Calculated properties

r2SCAN+rVV10 gives CaNa7Si8O7N9 (P1) a bulk modulus of 119 GPa.
DFT-PBEsol gives Ir3Ge7 (Im-3m) a bulk modulus of 163 GPa.
DFT-r2SCAN predicts that GaAlP2 (I-42d) has a bulk modulus of 89 GPa.
r2SCAN+rVV10 predicts that Sb4TeSe5 (Pmn2_1) has a bulk modulus of 27 GPa.
r2SCAN+U gives pyrochlore V2Y2O7 a bulk modulus of 211 GPa.
DFT-r2SCAN predicts that Hf2Sc20Ba4Cs2Ge6N17 (I4/mmm) has a bulk modulus of 54 GPa.
r2SCAN+U+rVV10 predicts that Cr18Si5O33(CH3)5(BO3) (R3) has a bulk modulus of 39 GPa.
DFT-r2SCAN gives Y2Ca3O6 (P-3m1) a bulk modulus of 126 GPa.
DFT-r2SCAN predicts that Zr2CN4 (Immm) has a bulk modulus of 137 GPa.
r2SCAN+rVV10 gives AgRa6S5 (P2_1/m) a bulk modulus of 33 GPa.
DFT-r2SCAN gives ThB2C (R-3m) a bulk modulus of 185 GPa.
r2SCAN+rVV10 predicts that Ti3HfO8 (P2/c) has a bulk modulus of 196 GPa.